Computed values

Compound; Functional; Electronic density of states near the Fermi level (within about 0.4 eV) [states/eV per atom]; Hill-averaged shear modulus GH [GPa]; Aggregate Young's modulus Y (VRH) [GPa]; Elastic modulus C11 [GPa]; Elastic modulus C12 [GPa]; Elastic modulus C44 [GPa]
pyrite-type IrO2; hybrid DFT (HSE06); 0.530; 147.8; 388.2; 538.7; 249.3; 150.0